Computed values

r2SCAN gives fluorite-type AuGa2 a density of 9.85 g/cm³, an energy above competing phases of -79 meV/atom, a cohesive energy of 3.26 eV/atom and a states at Fermi level of 0.28 per eV per atom.
r2SCAN gives Cu3ZnS3Cl in R3m a bulk modulus of 71 GPa.
r2SCAN, for one domain at 0 K predicts that Ca2V2O7 in Ima2 has a size of the longitudinal piezoelectric coefficient d along c of 7.0 pC/N.
DD-r2SCANH with spin-orbit coupling predicts that Ga3 Mo4 S1 Se10 in P321 has a calculated band gap of 1.62 eV.
r2SCAN predicts that Ga4 Ge1 Li1 O8 in R3m has a net moment of 0.00 μB per atom.
HSE06 predicts that B2 Ge1 O5 in P2_1 has a volume of 9.9 Å³ per atom.
r2SCAN+rVV10 gives F9 O1 P1 in R3 a net moment of 0.00 μB per atom.
r2SCAN predicts that Ba1 O4 Pd2 in I4_1/a has a largest atomic moment of 0.44 μB, a magnetisation of 0.23 T, a size of the spin polarisation at Fermi level of 91 % and a lead of parallel spins over the best other order of 8 meV per magnetic atom.